Calculated properties

formula  symmetry  functional  incompressibility [GPa]
CdIn2GeP4  I-42m  r2SCAN+rVV10  73
LiZnPS4  I-4  r2SCAN+rVV10  36
MnCo5Ga4  P4/mmm  DFT-r2SCAN  177
InSiAs  Imm2  r2SCAN+rVV10  68
TaTc  Pm-3m  DFT-r2SCAN  273
SiSb  C2/m  r2SCAN+D4  26
InSiS3  P-31m  r2SCAN+rVV10  36
CaCd2S3  Imm2  r2SCAN+rVV10  55